DFT results

At the r2SCANh level, GdAgOSe (P4/nmm) shows a calculated E<sub>g</sub> of 2.13 eV. According to r2SCAN, Mg<sub>2</sub>Cd<sub>3</sub>S<sub>2</sub>Te<sub>3</sub> (R3m) (with the lattice vectors of Mg<sub>2</sub>Zn<sub>3</sub>S<sub>2</sub>Te<sub>3</sub>) has a calculated E<sub>g</sub> of 1.00 eV. According to rev-vdW-DF2, PbHgSe2 (Amm2) has a calculated E<sub>g</sub> of 0.00 eV. At the HSE06 level, ordered LaGe<sub>0.25</sub>Si<sub>0.75</sub> (Pmm2) ((001)-plane biaxial strain: -1.5%) shows a calculated E<sub>g</sub> of 0.00 eV. At the HSE06 level, Nb<sub>11</sub>W (Immm) (uniaxially strained by +0.75% along [010]) shows a calculated E<sub>g</sub> of 0.00 eV. According to PBEsol, AgAl<sub>2</sub>S<sub>3</sub>I (Cm) has a calculated E<sub>g</sub> of 1.76 eV. According to HSEsol, C<sub>10</sub>H<sub>8</sub>Cl<sub>2</sub>CuI<sub>2</sub>N<sub>2</sub> (P-1) (uniaxial [100] strain of +1.5%, laterally clamped) has a calculated E<sub>g</sub> of 2.87 eV. According to PBEsol, VAu<sub>2</sub> (C2/m) has a calculated E<sub>g</sub> of 0.00 eV. According to evGW0@r2SCAN, BaP2O4H4 (Ccce) (+1% uniaxial strain along [001]) has a calculated E<sub>g</sub> of 7.94 eV. At the rVV10 level, Cu<sub>3</sub>AsTe<sub>4</sub> (I-42m) (+3% [110]/[001] shear strain) shows a calculated E<sub>g</sub> of 0.00 eV. According to rVV10, Pd<sub>4</sub>Cu<sub>5</sub> (Immm) has a calculated E<sub>g</sub> of 0.00 eV. At the PBEsol level, RuAgF<sub>6</sub> (P-31c) shows a calculated E<sub>g</sub> of 0.68 eV. At the r2SCAN level, Ga5NPAs3 (Cm) (at 4 GPa) shows a calculated E<sub>g</sub> of 0.39 eV. According to r2SCAN+SOC, KSbF<sub>6</sub> (Fm-3m) has a calculated E<sub>g</sub> of 6.45 eV. According to r2SCAN, CdSr2RhO5 (Immm) (-0.75% biaxial strain in the (001) plane) has a calculated E<sub>g</sub> of 0.00 eV. According to HSE06, LiTaS3 (Pnma) (+3% biaxial strain in the (010) plane, other dimensions held) has a calculated E<sub>g</sub> of 1.74 eV.